Mg₃Bi₂, (0001)-oriented film, about 14 Å thick, with Sb for the outermost Bi by BEEF-vdW -> ionization energy 5.44 eV
YIn₆ (P4/nbm, #125) by DFT-r2SCAN -> formation energy -0.24 eV/atom
LaRhGa (P6₃/mmc, #194) by DFT-PBEsol -> volume 21.4 Å³/atom
CsRbPdH4 (P-4n2) by DFT-r2SCAN (remark: doubtful) -> hole mass (harmonic mean over directions) 8.789 m_e
NiCuAl (Cmcm, #63) by DFT-HSE06 -> theoretical band gap 0.00 eV
BaCaCu₂Si₂ (P3̄m1, #164) by DFT-HSE06 -> density of states within about 0.2 eV of the Fermi level 0.512 states/eV per atom
TaPd (P4/nmm, #129), Lu replacing Pd (Lu(Pd)), 1 in 16 by r2SCAN+SOC (remark: doubtful: it includes the strain energy of another functional's geometry) -> substitution energy 2.02 eV
MnPdCu₄ (F4̄3m, #216), Mg replacing Mn (Mg(Mn)), 1 in 4 by DFT-r2SCAN -> substitution energy -0.41 eV
Y2Ni2Te (P-6m2), neutral Ni vacancy (site 1 of 2), 35-atom cell by HISS -> density of states within about 0.4 eV of the Fermi level 0.550 states/eV per atom
ilmenite-type ZnSiO3 (R-3), Ge substituting for Si, 12.5% Ge by r2SCAN+rVV10 -> theoretical widest gap near the Fermi level 4.534 eV, theoretical gap between filled and empty levels 4.534 eV
Ti₇Co₃ (P6₃mc, #186) by DFT-r2SCAN -> lattice constant a 8.196 Å, lattice constant c 5.219 Å
Y₂FeGa₆ (Fm3̄m, #225), (111) surface plane, 19.8 Å film by DFT-HSE06 -> density of states within about 0.2 eV of the Fermi level 0.242 states/eV per atom, spin polarisation near the Fermi level 0.19 %, largest spin moment on one atom 2.818 μB
Cd₂Zn₄SeTe₅ (P3m1, #156), neutral Te vacancy (V(Te)) (site 2 of 5), 36-atom cell by SCAN0 -> theoretical widest gap near the Fermi level 2.050 eV, theoretical gap between filled and empty levels 2.050 eV
HgCrF₆ (R3̄, #148), neutral Cr vacancy (V(Cr)), 32-atom cell by DFT-r2SCAN -> net spin moment of the cell 2 μB, largest spin moment on one atom 0.958 μB
CaTl3 (Pm-3m) by DFT-r2SCAN -> density of states within about 0.2 eV of the Fermi level 0.530 states/eV per atom, mean Fermi velocity 9.188 10⁵ m/s
Ta3Ir3RuAl (I4/mmm) by DFT-PBEsol -> density of states within about 0.4 eV of the Fermi level 0.702 states/eV per atom